Simulation summary

Calculations on GaYN2 (space group P-4m2, no. 115) with PET-MAD-S 1.6 (machine-learned potential) (remark: without LO-TO splitting) yield a highest Γ-point phonon frequency of 615 1/cm.
With PET-OMat-S (machine-learned potential), we obtain for SnGa2Li (space group Fm-3m, no. 225) (at the lattice parameters of LiAg2Sn) (remark: without LO-TO splitting) a highest Γ-point phonon frequency of 212 1/cm.
With PET-OMAD-S (machine-learned potential), we obtain for rock-salt YSe (space group Fm-3m) (remark: without LO-TO splitting) a highest Γ-point phonon frequency of 208 1/cm.
With PBEsol, we obtain for SnAuLi2 (space group F-43m, no. 216) (at 8 gigapascals) (remark: without LO-TO splitting) a highest Γ-point phonon frequency of 395 1/cm.